Calculated properties

We ran r²SCAN on an O atom (bonded to 2 Ga and 1 Zn; 3.87 Å from the defect) at an O vacancy holding two H (charge +2; as one H on metal and a hydroxyl; the missing O was bonded to 2 Ga and 1 Zn; nearest metals Ga at 1.8 Å, Ga at 1.9 Å, Zn at 2.3 Å, Zn at 2.7 Å and Zn at 3.6 Å) in amorphous Ga-Zn-O with Ga:Zn = 1:2 (remark: not checked against measurements; a learned potential made the glass; without the cell's charged background, about 0.2 eV higher per unit of positive charge; with the core hole its sign may differ) and found that its initial-state chemical shift of the O 1s binding energy from its mean in the defect-free film is -0.01 eV and its O 1s binding energy shift without final-state effects, relative to the same atom in the absence of the defect is 0.15 eV.
We ran BEEF-vdW on rescaled rev-vdW-DF2 geometries on the Ru(0001) slab with a single Mo-for-Ru substitution at 2.1 Å depth (remark: the same calculation in rev-vdW-DF2 missed its lab check on pure metals) and found that its substitutional energy of Mo at the Ru site (μ_Mo and μ_Ru from the pure solids) is -0.61 eV and its segregation energy relative to the equivalent site 4.2 Å below the surface (negative if this site is favored) is -0.39 eV.
When the reaction Ti(NMe2)4 → Ti(NMe2)3* + NMe2* (Ti(NMe2)4 = tetrakis(dimethylamido)titanium) on Co(0001) (clean surface) (10 Pa gas pressure, 0.84 nm² cell) is calculated with transition-state theory on optB88-vdW//r2SCAN+rVV10 (remark: r2SCAN+rVV10 missed its lab check on sticking probabilities; crowded by its periodic images; the saddle may be that of another motion), the log10 of the first-order rate constant for reaction of the adsorbed species, in s⁻¹, at 250 °C is 8.6.
We ran LAK on r2SCAN geometries on an O atom (bonded to 1 In and 2 Zn; 1.83 Å from the defect) at an O vacancy (charge +2; the missing O was bonded to 2 In, 1 Ga and 1 Zn; nearest metals In at 2.4 Å, In at 2.5 Å, Zn at 2.5 Å, Ga at 2.9 Å and Ga at 3.4 Å) in a-InGaZnO<sub>4</sub> obtained at a quenching rate of 3 K ps⁻¹ (remark: such values missed their lab check; a learned potential made the glass) and found that its ¹⁷O quadrupole coupling C_Q (eQV_zz/h) is 5.02 MHz.
We ran r2SCAN+rVV10 on Pca2₁ ZrO<sub>2</sub> with 3.12% Sr on cation sites, compensated by vacancies on 1.56% of O sites ((001)-oriented film at +3% biaxial strain, single Zr<sub>31</sub>SrO<sub>63</sub> special quasirandom structure) and found that its crystal volume per cation-sublattice site is 35.65 Å^3, its ⟨δ<sub>polar</sub>⟩ of the anions from fluorite sites is 0.232 Å and its (σ<sub>xx</sub> + σ<sub>yy</sub>)/2 with z along the plane normal, tensile positive is 10.2 GPa.
When bis(acetylacetonato)dioxomolybdenum adsorbed on a full inhibitor layer of aniline (bound by aniline → C6H6N* + ½ H2; 2.0 per nm²), less one molecule per cell, on bare W(110) (1.48 nm² cell, gas at 10 Pa) is calculated with transition-state theory on r2SCAN+rVV10 (remark: not checked against measurements; with estimated vibrations), the log₁₀ of the equilibrium fractional surface coverage of the undissociated molecule at 250 °C, reactions excluded is 0.0.
We ran ωB97X-D3(BJ) on the reaction of Al(CH<sub>3</sub>)<sub>2</sub>Cl with SiHCl<sub>3</sub> to form Al(SiCl<sub>3</sub>)(CH<sub>3</sub>)<sub>2</sub> and HCl in the gas phase and found that its change in entropy from reactants to products at 298 K and 1 bar is -11.3 J/(mol K) and its ΔZPE of reaction is -7.4 kJ/mol.
We ran LDA on a parallel bilayer of MoSe2 in AbA BcB stacking (sites lettered from the bottom, anions in capitals, in an applied vertical field D/ε0, positive upward, atoms held fixed, steps are vacuum above minus below, without the applied field's own drop) (remark: not checked against measurements) and found that its potential step ΔV under a vertical field of 2 V/nm is 2181.6 mV.
We ran RPBE//rev-vdW-DF2 on TiCpCl3 adsorbed on Si-terminated TiSi(210) (axes b < c < a) (remark: the same calculation in rev-vdW-DF2 missed its lab check) and found that its surface binding energy of the adsorbate, E<sub>b</sub> (negative if bound) is -0.28 eV and its formation energy relative to Ti(s), CH<sub>4</sub>(g), HCl(g) and H<sub>2</sub>(g) is 1.82 eV.
We ran rev-vdW-DF2//r2SCAN+rVV10 on the reaction Ru(PhEt)(Et-chd) → Ru(PhEt)* + Et-chd* (Ru(PhEt)(Et-chd) = (1-ethyl-1,4-cyclohexadiene)(ethylbenzene)ruthenium) at a full inhibitor layer of aniline (bound by aniline → C6H6N* + ½ H2; 4.5 per nm²), less one molecule per cell, on pristine TiN(100) (1.78 nm² of surface per supercell) (remark: not checked against measurements; a higher saddle may lie on the way; from a constrained structure, not a true saddle) and found that its saddle-point energy relative to the isolated reactants is 1.96 eV and its shift of the transition-state energy by the inhibitor, inhibited less uninhibited surface, each at its best site is 1.57 eV.
We ran ωB97M-V//ωB97X-D3(BJ) on gaseous SiCl2(NEt2) (name: dichloro(diethylamido)silicon) and found that its E(cation, optimized) − E(cation, neutral geometry) is -1.17 eV and its energy of the optimised anion relative to the vertically formed anion is -1.14 eV.
We ran optB88-vdW//r2SCAN+rVV10 on the reaction Hf(NMe2)4 → HfC8H24N4(H)* (in which the surface's O-H bond parts, with what it took from the surface in brackets; Hf(NMe2)4 = tetrakis(dimethylamido)hafnium) at a full inhibitor layer of pyrrole (bound by pyrrole + OH* → C4H4N* + H2O; 3.3 per nm²), less one molecule per cell, on non-crystalline HfO<sub>2</sub> with 6.7 surface OH groups per square nanometer (1.19 nm² of surface per supercell) (remark: not checked against measurements; from a constrained structure, not a true saddle; one patch of a glass that a learned potential made) and found that its saddle-point energy relative to the isolated reactants is -1.72 eV and its shift of the transition-state energy by the inhibitor, inhibited less uninhibited surface, each at its best site is 0.56 eV.
We ran ωB97X-D3(BJ) on gaseous SnCl2(NH2)2⁺ (doublet, cation of: diamidodichlorotin) and found that its min. Hirshfeld spin pop., single NH2 ligand is 0.00 and its maximum Hirshfeld spin population (α − β) of one NH₂ fragment is 0.95.
When Sb on In's site beside a vacancy of Se in free-standing monolayer InSe is calculated with r2SCAN+rVV10 (remark: such values missed their lab check), the ε(0/-) − E<sub>v</sub> is 1.46 eV, the E<sub>c</sub> − ε(0/-) is 0.61 eV, the (0/-1) transition level referenced to vacuum is -4.81 eV, the ε(-/2-) − E<sub>v</sub> is 2.19 eV, the E<sub>c</sub> − ε(-/2-) is -0.12 eV and the (-1/-2) transition level referenced to vacuum is -4.08 eV.
We ran ωB97X-D3(BJ) on gaseous GeCl2(OMe2) (name: dichloro(dimethyl ether)germanium) and found that its net atomic charge of germanium in the Hirshfeld scheme is 0.28 e, its lowest net atomic charge on Cl from Hirshfeld population analysis is -0.24 e, its most positive chlorine Hirshfeld atomic charge is -0.22 e and its Hirshfeld charge on the dimethyl ether ligand is 0.19 e.
When the gas-phase dissociative electron attachment e⁻ + nacnac → CH3NC(CH3)CHC(CH3)NCH2⁻ + H (parent molecule: the neutral radical of the N,N'-dimethyl-2,4-pentanediiminato ligand) is calculated with r2SCAN-D4//ωB97X-D3(BJ) (remark: not checked against measurements), the thermodynamic threshold energy at 0 K is 1.49 eV.
When the gas-phase dissociative electron attachment e⁻ + Hf(NMe2)4 → Hf(NMe2)3 + NMe2⁻ is calculated with B2GP-PLYP-D3(BJ)//ωB97X-D3(BJ) (remark: not checked against measurements), the thermodynamic threshold energy at 0 K is 3.73 eV.
When Ge-site Pd in zinc-blende Ge<sub>0.5</sub>Si<sub>0.5</sub> is calculated with HSE06 (remark: unreliable, as a larger cell changes the relaxation energy greatly), the average vibrational quantum for hole capture by a center of charge -1 is 33 meV.
We ran PBE0-D3(BJ) on the gas-phase reaction Mo(OiPr)5 → MoH(OiPr)4 + Me2CO (remark: not checked against measurements) and found that its enthalpy of reaction at 298 K is 165.9 kJ/mol and its ΔS(298 K, 1 bar) for the reaction is 199 J/(mol K).
When the reaction CH4* → CH3* + H* on N-terminated ε-TaN(10-11) is calculated with r2SCAN+rVV10//rev-vdW-DF2 (remark: the same calculation in rev-vdW-DF2 missed its lab check), the intrinsic activation energy of the surface step, from the adsorbed reactant is 0.31 eV and the saddle-point energy with respect to the gaseous reactant is -0.23 eV.
When Ga-site Hg in β-gallium oxide (C2/m) (Ga site with 6 O ligands, mean bond length 2.00 Å, net spin moment 1 μB when the charge is 0 and 0 μB when it is -1) is calculated with HISS (remark: this method missed its lab check), the ε(0/-) − E<sub>v</sub> is 2.08 eV and the E<sub>c</sub> − ε(0/-) is 3.31 eV.
When Pt (platinum) (Fm-3m) (sheared along [001] on (110), cell otherwise free to relax) is calculated with RPBE (remark: sensitive to the electronic smearing), the true (Cauchy) shear stress when sheared by 1.4% is 0.73 GPa and the true (Cauchy) shear stress when sheared by 3.5% is 1.80 GPa.
When the Sr + Mo system (two neutral atoms in free space) (spin treatment: unrestricted, state: lowest found) is calculated with scalar-relativistic Hartree-Fock (remark: the basis may hold a barely bound electron too tightly; unlike r2SCAN's), the excess of α over β electrons at an interatomic distance of 0.35 Å is 2.
We ran BEEF-vdW on rescaled rev-vdW-DF2 geometries on a layer of atomic O on the Al/Ni-terminated NiAl(110) surface (θ_O = 10.0 atoms/nm²) (remark: the same calculation in rev-vdW-DF2 missed its lab check on pure metals) and found that its mean adsorption energy per O atom (O taken from gaseous H2O minus H2, negative if exothermic) is -1.00 eV.